First-principles data

HSE run on Zr₃Fe₂Rh(101) surface (P4/mmm, no. 123), d_slab = 12.0 Å finished: near-Fermi-level density of states (DOS, window half-width ≈ 0.2 eV) = 0.478 states/eV per atom, spin polarisation near the Fermi level = 14.20 %, largest atomic spin magnetic moment = 3.007 Bohr magnetons
r²SCAN run on Au2SnSb2 (R-3m), (11-20) surface, 8.2 Å film (remark: doubtful) finished: near-Fermi-level density of states (DOS, window half-width ≈ 0.2 eV) = 0.373 states/eV per atom
LDA run on Y2Zr2N3 (C2/m) finished: near-Fermi-level density of states (DOS, window half-width ≈ 0.2 eV) = 0.362 states/eV per atom
MVS run on SrMgLaIn (P4mm, no. 99) finished: near-Fermi-level density of states (DOS, window half-width ≈ 0.2 eV) = 0.595 states/eV per atom, average vF = 3.647 10⁵ m/s